We ran DFT-PBEsol on a substitutional platinum impurity at the gold site (Pt_Au) (5-fold site) in YAu2Al4Si (P4/nmm) (1-in-8 replacement) and found that its substitution energy is -1.33 eV.
We ran hybrid DFT (HSE06) on a substitutional nickel impurity at the ruthenium site (Ni_Ru) in YRu2GeP (I4mm) (1-in-10 replacement) and found that its substitution energy is 0.67 eV.
We ran rev-vdW-DF2 on a substitutional hafnium impurity at the titanium site (Hf_Ti) in Ti2SiAs3 (P-4m2) (1-in-8 replacement) (remark: doubtful: it includes the strain energy of another functional's geometry) and found that its substitution energy is -0.25 eV.
When Ru substituting for Fe in FeCoPt2 (Cmmm) (1 in 8) is calculated with BEEF-vdW (remark: doubtful: it includes the strain energy of another functional's geometry), the substitution energy is 0.95 eV.
When a substitutional yttrium impurity at the scandium site (Y_Sc) (next to 3 As, 2 S and 1 Sb) in Sc6SbAs3S2 (P-1) (1-in-18 replacement) is calculated with DFT (r2SCAN), the substitution energy is -0.32 eV.
We ran SOGGA11 on a substitutional molybdenum impurity at the chromium site (Mo_Cr) in V2CrS6 (P-1) (1-in-4 replacement) (remark: doubtful: it includes the strain energy of another functional's geometry) and found that its substitution energy is 0.17 eV.
We ran N12 on a substitutional gold impurity at the platinum site (Au_Pt) (site 1 of 5) in NbPt12Zn3 (P4/mmm) (1-in-24 replacement) (remark: doubtful: it includes the strain energy of another functional's geometry) and found that its substitution energy is 1.00 eV.
We ran hybrid DFT (HSE06) on a substitutional manganese impurity at the nickel site (Mn_Ni) in Hf4NiSi (I422) (1-in-4 replacement) (remark: doubtful: it includes the strain energy of another functional's geometry) and found that its substitution energy is 2.54 eV.